At the hybrid DFT (HSE06) level, a nitrogen dopant on a carbon site next to an aluminum dopant on a silicon site in 4H-SiC (P6<sub>3</sub>mc) (most favourable atomic arrangement for each defect charge) (remark: not checked against measurements) shows a relaxation volume of the defect with charge 0 of 0.5 Å3, a slope of the defect formation energy versus biaxial strain in the (001) plane (tensile positive) for charge state 0 of -23 meV/%, a lowest slope of formation energy vs. tensile strain among defect orientations, uniaxial stress along [100], charge 0 of -11 meV/% and a maximum ∂E<sub>form</sub>/∂ε over orientations, uniaxial tension along [100] with lateral relaxation, charge state 0 of -5 meV/%.
According to rev-vdW-DF2, the reaction Rh(hfac)(CO)2* + O* → Rh(CO)2* + CF3C(O)2CHC(CF3)O* on Rh(111) precovered with 7.6 O per nm² (1.57 nm² cell, hfac: hexafluoroacetylacetonate) (remark: this method missed its lab check on clean surfaces' barriers; the layer rearranges into a higher form than its reference, and a lower one may exist; the layer has a lower arrangement that the search missed; the search may have missed a lower arrangement of the layer; the barrier may be too low, as DFT didn't follow the whole path; DFT didn't follow the whole path) has an E<sub>a</sub> relative to separately adsorbed reactants of 1.86 eV.